mBEEF gives the (11-20) SrPdGa2 surface (No. 166) (8.6-Å-thick slab) a work function φ of 3.51 eV.